DFT results

Ca1 P4(010) surface (P2$_1$/c, monoclinic), 5.2 Å film; r²SCAN+D3(BJ)-ATM; calculated E$_g$^dir: 0.749 eV
zinc-blende aluminum phosphide (F$\bar{4}$3m, cubic), chlorine dopant on a phosphorus site, 1 in 27; DFT (PBEsol); calculated largest eigenvalue gap in the neighborhood of the Fermi level: 1.461 eV; calculated energy of the lowest unoccupied state relative to the highest occupied state: 0.146 eV [expt.: undoped AlP (zincblende, F-43m): band gap = 2.45 eV (298 K, indirect)]
B8 Nb1 V7 (C2, monoclinic); hybrid DFT (HSE06); atomic volume: 9.1 Å³/atom
Ag1 Au2 Mn1(100) surface (I$\bar{4}$m2, tetragonal), 8.0 Å film; DFT-LDA; largest on-site spin moment: 4.000 Bohr magnetons
Mo3 S6 Te2 W1 (Pm, monoclinic), niobium dopant on a molybdenum site (site 1 of 3), 1 in 6; DFT-LDA; calculated largest eigenvalue gap in the neighborhood of the Fermi level: 0.508 eV; calculated energy of the lowest unoccupied state relative to the highest occupied state: 0.000 eV
D019 Ni$_3$In, tantalum dopant on an indium site, 1 in 6; hybrid DFT (HSE06); electronic DOS in a window of about ±0.4 eV centered on the Fermi energy: 0.367 states/eV per atom; spin polarization ratio near the Fermi energy: -13.80 %; largest on-site spin moment: 0.708 Bohr magnetons
U2 W1(100) surface (I4/mmm, tetragonal), 5.1 Å film; hybrid DFT (HSE06); electronic DOS in a window of about ±0.2 eV centered on the Fermi energy: 1.246 states/eV per atom
bcc gold, niobium substitutional, 1 in 32; hybrid DFT (HSE06) (remark: doubtful: it includes the strain energy of another functional's geometry); ΔE$_{sub}$: 0.33 eV
ilmenite-type sodium manganese trichloride(10$\bar{1}$1) surface, 10.8 Å film; HSE12s; calculated energy gap: 5.22 eV
Cd2 Mg3 O8 Zn3 (Cm, monoclinic), neutral magnesium vacancy (site 1 of 3), 32-atom cell, from the pure elements; DFT (r2SCAN); ΔE$_f$: 8.77 eV
RuPtAl2 (P4/mmm), Au substituting for Pt, 1 in 8; DFT (PBEsol); electronic DOS in a window of about ±0.4 eV centered on the Fermi energy: 0.236 states/eV per atom
K2 Mo1 O3 S1 (C2/m, monoclinic), neutral oxygen vacancy (2-fold site), 28-atom cell; hybrid DFT (HSE06); calculated largest eigenvalue gap in the neighborhood of the Fermi level: 2.287 eV; calculated energy of the lowest unoccupied state relative to the highest occupied state: 2.287 eV
N1 Nb3 (Pnma, orthorhombic); vdW-DF-cx; electronic DOS in a window of about ±0.4 eV centered on the Fermi energy: 0.537 states/eV per atom
La2 Sb1(110) surface (Pnma, orthorhombic), 8.1 Å film; DFT (PBEsol); electronic DOS in a window of about ±0.2 eV centered on the Fermi energy: 1.289 states/eV per atom
Ag1 Ba1 F6 (C2/m, monoclinic); DFT (r2SCAN); shortest interatomic distance d$_{min}$: 1.927 Å
ordered AlAs$_{0.4}$Sb$_{0.6}$ (R3m, rhombohedral); DFT-LDA; electron effective mass m*: 0.10 m_0